Simulation summary

According to PBE0-D3(BJ)//ωB97X-D3(BJ), the gas-phase oxidative addition NbCp(CO)3 + CH3OH → NbH(CH3O)Cp(CO)3 (remark: the same calculation in ωB97M-V missed its lab check on transition metals' reaction enthalpies) has a heat of reaction ΔH at 298 K of -60.7 kJ mol⁻¹.

At the HSE06-D3(BJ)//r²SCAN+rVV10 with a ωB97M-V cluster correction level, the etch step (*O)3Si(SH) + HF(g) + H2O(g) → (*O)3SiF + H2O(g) + H2S(g) (HF replacing SH, with H2O as the proton's relay) on α-cristobalite SiO2(101) with 4.9 single silanols per nm² (1.63 nm² cell) (remark: not checked against measurements) shows a total binding energy of the two coadsorbed reactants relative to the free molecules and surface (negative if bound) of -1.25 eV.

According to HSE06 on r²SCAN geometries, an H atom (neighbours Ga at 1.63 Å (which has 3 O), Zn at 1.88 Å (4 O); nearest O at 2.70 and 2.73 Å) at an O vacancy holding one H (charge +1; as H on metal; the missing O was bonded to 2 Ga and 1 Zn; nearest metals Ga at 1.8 Å, Zn at 1.9 Å, Ga at 2.8 Å, Ga at 3.2 Å and In at 3.5 Å) in a-InGaZnO (In:Ga:Zn = 10:1:1) (remark: such values missed their lab check, which had only other elements; a learned potential made the glass) has a ²H NMR quadrupolar coupling parameter C_Q of 0.068 MHz and a ηQ of 0.19.

At the r²SCAN on HSE06 geometries level, the Sn–vacancy pair in diamond (carbon) (charge +1, spin 1/2, about C2h symmetry, nucleus: C with 4 C at 1.52 to 1.55 Å, 2.41 Å from the atom with the most spin, mean of 4 alike) shows an atomic spin population (Voronoi partitioning) of 0.017 electrons.